Calculated properties

LiMnPd$_{14}$S$_{16}$ (Cm, #8)
functional: DFT-r2SCAN
remark: the magnetic order is undecided
net moment: 0.13 μB per atom

GdSeI (Pmmn, #59)
functional: r²SCAN+rVV10
net moment: 0.00 μB per atom

BaCaZn (P-3m1)
functional: DFT-r2SCAN
remark: the magnetic order is undecided
net moment: 0.06 μB per atom

Co$_{4}$Ni$_{5}$Zn (Cmmm, #65)
functional: DFT-r2SCAN
net moment: 1.02 μB per atom